{"compound": "Ga12Zr", "space_group": "Fm-3m", "method": "SevenNet-0 (machine-learned potential)", "cell volume per atom [Å³/atom]": 22.9}